## Ga solute at a Σ17 [001](410) symmetric tilt GB in fcc Cu, one solute atom per 0.79 nm²
r²SCAN results
remark: only its sign was checked against measurements
Rice-Wang change in the work of separation per solute atom (negative if embrittling) (solute left where the cleavage finds it): -0.29 eV
change in the work of separation per area (solute left where the cleavage finds it): -0.06 J/m²

## substitutional Co_Cu at the coincidence boundary between θ-CuAl2 (001) with Al termination and TiN (001), one solute atom per 0.72 nm², matched at 1:4 surface cells, rotated by 0°, TiN strained by 0.3% and 0.3%
RPBE results
remark: the same calculation in r2SCAN missed its lab check; an idealized interface, with no sites tried inside the TiN
Rice-Wang change in the work of separation per solute atom (negative if embrittling) (solute on the CuAl2 fracture surface): 0.20 eV

## Rh at the Σ7 (321)[-111] symmetric tilt grain boundary in bcc Mo, one solute atom per 0.93 nm²
GGA-PBEsol results
remark: only its sign in r2SCAN was checked against measurements
Rice-Wang change in the work of separation per solute atom (negative if embrittling) (solute at its most stable site on either fracture surface): -0.07 eV

## N at the bcc-W Σ17 (530)[001] symmetric tilt grain boundary, one solute atom per 0.88 nm²
r²SCAN results
remark: only its sign was checked against measurements
Rice-Wang change in the work of separation per solute atom (negative if embrittling) (solute at its most stable site on either fracture surface): -1.28 eV
change in the work of separation per area (solute at its most stable site on either fracture surface): -0.23 J/m²

## Zn-doped Σ9 (114)[1-10] symmetric tilt grain boundary of fcc Ir, one solute atom per 1.25 nm²
RPBE results
remark: only its sign in r2SCAN was checked against measurements; the parted cell's thin grains changed as it relaxed
Rice-Wang change in the work of separation per solute atom (negative if embrittling) (solute at its most stable site on either fracture surface): -0.81 eV

## Al substituting for Ni at the coincidence interface of Si-terminated NiSi2(111) with Ti-terminated TiN(111), one solute atom per 0.88 nm², matched at 7:12 surface cells, rotated by 10.9°, TiN strained by -2.8% and -2.8%
RPBE results
remark: the same calculation in r2SCAN missed its lab check; an idealized interface, with no sites tried inside the TiN; the conductor would break within itself first
Rice-Wang change in the work of separation per solute atom (negative if embrittling) (solute on the TiN fracture surface): 0.66 eV

## Sb_Si at the coincidence-site-lattice interface between Si-terminated CoSi2(111) and bcc Ta(110), one solute atom per 1.22 nm², matched at 5:8 surface cells, rotated by 24.7°, Ta strained by 0.5% and -1.5%
RPBE results
remark: the same calculation in r2SCAN missed its lab check; an idealized interface, with no sites tried inside the Ta; the conductor would break within itself first
Rice-Wang change in the work of separation per solute atom (negative if embrittling) (solute on the CoSi2 fracture surface): -2.25 eV

## Cl-for-Si substitutional defect at the coincidence heterointerface between C54 TiSi2(001) and N-terminated wurtzite AlN(000-1), one solute atom per 0.79 nm², matched at 4:9 surface cells, rotated by 0.1°, AlN strained by 2.5% and 1.9%, with a the shortest axis and c the longest
r²SCAN results
remark: this method missed its lab check; an idealized interface, with no sites tried inside the AlN; may depend strongly on the coverage; the conductor would break within itself first; the fracture surfaces are metastable
Rice-Wang change in the work of separation per solute atom (negative if embrittling) (solute on the TiSi2 fracture surface): -2.73 eV
change in the work of separation per area (solute on the TiSi2 fracture surface): -0.56 J/m²

## Ag segregant at the Ti-terminated Ru(0001)/TiN(111) coincidence interface, one solute atom per 1.01 nm², matched at 16:13 surface cells, rotated by 13.9°, TiN strained by 0.3% and 0.3%
r²SCAN results
remark: this method missed its lab check; an idealized interface, with no sites tried inside the TiN; the conductor would break within itself first
Rice-Wang change in the work of separation per solute atom (negative if embrittling) (solute on the Ru fracture surface): -1.18 eV
change in the work of separation per area (solute on the Ru fracture surface): -0.19 J/m²

## Zn at the Ir(111)/TiN(111) coincidence interface with N-terminated TiN, one solute atom per 1.02 nm², matched at 16:13 surface cells, rotated by 13.9°, TiN strained by 0.8% and 0.8%
GGA-PBEsol results
remark: the same calculation in r2SCAN missed its lab check; an idealized interface, with no sites tried inside the TiN
Rice-Wang change in the work of separation per solute atom (negative if embrittling) (solute on the Ir fracture surface): -1.33 eV

## Ti_Si substitution at the CSL Σ5 (310)[001] symmetric tilt boundary in CaF2-structured NiSi2, one solute atom per 0.92 nm²
RPBE results
remark: not checked against measurements; may depend strongly on the coverage; the fracture surfaces are metastable; the cut leaves faces that lie above the crystal's plain ones
Rice-Wang change in the work of separation per solute atom (negative if embrittling) (solute at its most stable site on either fracture surface): 0.91 eV

## H at the coincidence interface of Mo(110) with two sheets of graphene, one solute atom per 1.12 nm², matched at 16:22 surface cells, rotated by 6.2°, graphene strained by -0.1% and -2.6%
RPBE+D4 results
remark: the same calculation in r2SCAN missed its lab check; an idealized interface, with no sites tried inside the graphene; its dispersion energy is unsure; its electronic state is unsure
Rice-Wang change in the work of separation per solute atom (negative if embrittling) (solute on the Mo fracture surface): -0.36 eV

## interstitial C at the Σ3 (111)[1-10] symmetric tilt grain boundary in NiAl with the CsCl structure, one solute atom per 0.57 nm²
GGA-PBEsol results
remark: not checked against measurements; the fracture surfaces are metastable
Rice-Wang change in the work of separation per solute atom (negative if embrittling) (solute at its most stable site on either fracture surface): -0.67 eV

## Co at the Mo/β-Si3N4 coincidence phase boundary, (110) plane of Mo against (0001) plane of β-Si3N4, one solute atom per 1.05 nm², matched at 15:2 surface cells, rotated by 19.5°, Si3N4 strained by 3.6% and 1.5%
GGA-PBEsol results
remark: the same calculation in r2SCAN missed its lab check; an idealized interface, with no sites tried inside the Si3N4; the fracture surfaces are metastable; the parted face has a broken bond, near which the guest sits; includes a transfer of charge that parted faces wouldn't have
Rice-Wang change in the work of separation per solute atom (negative if embrittling) (solute on the Si3N4 fracture surface): 0.29 eV

## Ti on the Si site at the (103)[010] symmetric tilt grain boundary in C11b MoSi2, one solute atom per 0.99 nm²
r²SCAN results
remark: not checked against measurements
Rice-Wang change in the work of separation per solute atom (negative if embrittling) (solute at its most stable site on either fracture surface): 0.16 eV
change in the work of separation per area (solute at its most stable site on either fracture surface): 0.03 J/m²
free-surface segregation energy from a substitutional site in bulk MoSi2 (negative if bound) (solute at its most stable site on either fracture surface): -1.35 eV

## Cu on the Ni site at the (111) twin boundary in MnP-type NiSi, one solute atom per 1.14 nm²
RPBE results
remark: not checked against measurements; the cut leaves faces that lie above the crystal's plain ones
Rice-Wang change in the work of separation per solute atom (negative if embrittling) (solute at its most stable site on either fracture surface): -0.44 eV